At the HSE06 ΔSCF on r2SCAN+rVV10 geometries level, a surface Zn atom (bonded to 4 O; 1.1 Å below the adsorbate-free surface's top heavy atom) beside intact adsorbed TiCl4 on am-InGaZnO4 with a surface OH concentration of 6.9 per nm² (coverage 0.86 per nm²) (remark: its lab check passed, but had no case like this; one small patch, and a learned potential made the glass; the surface is metastable, as it has a lower form; its calibration, in a metal, may not carry over; a bond of the surface opens) shows a Zn 2p3/2 BE (vs. E_vac of the adsorbate-free surface, one-point calibration to experiment) of 1026.93 eV.